DFT results

Formula, Symmetry, Functional, Result
Zr2TiNi4Sb4, I-42m, r²SCAN shifted to the HSE06 gap, refractive index at 589 nm (across c) 4.68; refractive index at 589 nm (along c) 4.59
AgVO3, P21/m, r²SCAN shifted to the HSE06 gap, refractive index at 589 nm (along a) 2.16; refractive index at 589 nm (along b) 2.24; refractive index at 589 nm (perpendicular to the ab plane) 2.30